DFT results

compound, system, theory, remark, ⁷¹Ga quadrupolar coupling constant C_Q [MHz], electric-field-gradient (EFG) asymmetry η
a-InGaZnO₄ (cooling rate 270 K/ps), "Ga atom (bonded to 4 O; 3.15 Å from the defect) at an O vacancy holding two H (charge +2; as one H on metal and a hydroxyl; the missing O was bonded to 2 In and 1 Ga; nearest metals Ga at 1.8 Å, In at 2.4 Å, Zn at 2.9 Å, In at 3.0 Å and In at 3.7 Å)", r2SCAN, "such values missed their lab check; a learned potential made the glass; the sign means little, as η is near 1", -16.8, 0.96